[r2SCAN] cubic molybdenum (Mo) [Im-3m, cubic], free-standing 1.71 nm diameter [110] nanowire, resolved by projection on spheres around the atoms, axial current, 300 K, 65 atoms in the 1D unit cell (remark: the k-mesh may miscount a channel): relative contribution of under-coordinated atoms to the ballistic conductance = 65.0 %
[HSE06] alpha-quartz silicon dioxide, vanadium at the Si position, charge -1, spin 1, about C2 symmetry, nucleus: Si with 4 O at 1.61 to 1.62 Å, 4.39 Å from the atom with the most spin, mean of 2 alike (remark: the isotropic part lacks core polarization): smallest-magnitude principal value of the ²⁹Si hyperfine tensor = 0.00 MHz, intermediate-magnitude principal value of the ²⁹Si hyperfine tensor = 0.03 MHz, silicon-29 hyperfine interaction along the principal axis of strongest coupling = -0.54 MHz